DFT results

HfPtAl [P$\bar{6}$2c], neutral Pt monovacancy (10-fold site), 36-atom cell, from the pure elements by MACE-MPA-0 (machine-learned potential) => E$_{form}$ 3.98 eV
SrAgCuGe$_{2}$ [I$\bar{4}$m2], neutral interstitial Ag, 25-atom cell, from the pure elements by DFT-HSE06 (remark: doubtful: it includes the strain energy of another functional's geometry) => E$_{form}$ 1.76 eV
MgLaScIn [F-43m], neutral O interstitial, 32-atom cell, from the pure elements by DFT-PBEsol => E$_{form}$ -4.62 eV
SrPtAl6 [P4/mmm], neutral Pt-on-Al antisite (5-fold site), 32-atom cell, from the pure elements by SevenNet-l3i5 (machine-learned potential) => E$_{form}$ -2.48 eV
ordered HgS$_{0.75}$Se$_{0.25}$ [P3m1], neutral S antisite on the Se site (site 2 of 2), 48-atom cell, from the pure elements by DFT-HSE06 (remark: doubtful: it includes the strain energy of another functional's geometry) => E$_{form}$ 0.01 eV
Pt4Pd5Ge4 [P-1], neutral Pt vacancy, 26-atom cell, from the pure elements by vdW-DF3-opt1 (remark: doubtful: it includes the strain energy of another functional's geometry) => E$_{form}$ 0.81 eV
ZrTiGeSi3 [C2221], neutral Si vacancy (14-fold site), 36-atom cell, from the pure elements by DFT-r2SCAN => E$_{form}$ 2.10 eV
Ca$_{2}$Ag$_{3}$Ga$_{4}$Al [P$\bar{4}$m2], neutral Ca monovacancy, 30-atom cell, from the pure elements by DFT-r2SCAN => E$_{form}$ 3.23 eV